{"compound": "Hg2Zn2S3Te", "space_group": "Pm", "system": "Sb substituting for S (site 3 of 6), 1 in 12", "method": "HSE06", "remark": "doubtful", "energy of substitution [eV]": 1.74}
{"compound": "orthorhombic ordered Ga0.8Al0.2N", "space_group": "Imm2", "system": "As(N) (next to 4 Ga), 1 in every 25 substituted", "method": "TM", "remark": "doubtful: it includes the strain energy of another functional's geometry", "energy of substitution [eV]": 2.90}
{"compound": "PtPd2Al", "space_group": "I4/mcm", "system": "Mn substituting for Pt, 1 in 8", "method": "r²SCAN+rVV10", "energy of substitution [eV]": -0.14}
{"compound": "tetragonal TiNbSn4", "space_group": "I4/mcm", "system": "Hf(Nb), 1 in every 4 substituted", "method": "r²SCAN", "energy of substitution [eV]": 0.10}
{"compound": "rhombohedral RbRuCl6", "space_group": "R-3m", "system": "F(Cl), 1 in every 24 substituted", "method": "SevenNet-l3i5+D3(BJ) (machine-learned potential)", "energy of substitution [eV]": -1.50}
{"compound": "orthorhombic WAlO4", "space_group": "Cmmm", "system": "Mo(W), 1 in every 4 substituted", "method": "HSE06", "remark": "doubtful: the cell's symmetry or starting geometry may have kept it from a lower structure", "energy of substitution [eV]": 0.34}
{"compound": "cubic Ti2NbIn", "space_group": "Fm-3m", "system": "Zr(Ti), 1 in every 16 substituted", "method": "PBEsol", "energy of substitution [eV]": 0.25}
{"compound": "A15 AlMo₃", "system": "Bi atom occupying an Al lattice site, 1 out of 8", "method": "r²SCAN+SOC", "energy of substitution [eV]": 3.05}
{"compound": "orthorhombic Sb2Te3", "space_group": "Fdd2", "system": "Pb(Sb), 1 in every 12 substituted", "method": "SevenNet-l3i5 (machine-learned potential)", "energy of substitution [eV]": -0.52}
{"compound": "TaSn4S7Se3", "space_group": "P3m1", "system": "In substituting for Sn (site 3 of 4), 1 in 12", "method": "r²SCAN+SOC", "remark": "doubtful: it includes the strain energy of another functional's geometry", "energy of substitution [eV]": 0.13}
{"compound": "orthorhombic Sc3InO2", "space_group": "Pmmn", "system": "Cd(In), 1 in every 4 substituted", "method": "BLYP", "remark": "doubtful: it includes the strain energy of another functional's geometry", "energy of substitution [eV]": 0.15}
{"compound": "orthorhombic Sr2CuNi3Sb4", "space_group": "C222", "system": "Co(Ni) (5-fold site), 1 in every 9 substituted", "method": "PET-OMat-S (machine-learned potential)", "energy of substitution [eV]": 0.53}